Simulation summary

Calculations on an isolated neutral Ga–Sr atom pair (lowest electronic state found, head-on collision, vs. center-of-mass energy) with scalar-relativistic PBE0 (remark: not checked against measurements) yield a distance of closest approach (at 1 eV) of 2.288 Å, a distance of closest approach (at 3 eV) of 2.054 Å, a distance of closest approach (at 10 eV) of 1.717 Å, a distance of closest approach (at 30 eV) of 1.397 Å, a distance of closest approach (at 100 eV) of 1.081 Å and a distance of closest approach (at 300 eV) of 0.827 Å.